Computed values

The reaction O-H* + Ru(tmm)(CO)3 → O-Ru(CO)3(tmm·H)* (Ru(tmm)(CO)3 = tricarbonyl(trimethylenemethane)ruthenium) at a full inhibitor layer of trimethoxy(phenyl)silane (bound by SiPh(OMe)3 + H* → SiC8H11O2* + CH4O; 2.1 per nm²) on amorphous SiO2 with 4.1 OH per 100 Å² of surface (cell footprint 1.45 nm², gas pressure set to 10 Pa) was studied in transition-state theory on optB88-vdW//r²SCAN+rVV10 (remark: not checked against measurements; one patch of a glass that a learned potential made; the slab has a lower form; with estimated vibrations), where its Arrhenius activation energy referenced to the adsorbed state at 250 °C equals 1.59 eV, its log10 of the rate constant from the adsorbed state in s⁻¹ at 250 °C equals -3.4, its log10 kr (reverse reaction, kr in s⁻¹) at 250 °C equals 4.1 and its base-10 logarithm of the per-site forward rate in s⁻¹ at 250 °C, assuming no reverse reaction equals -9.8.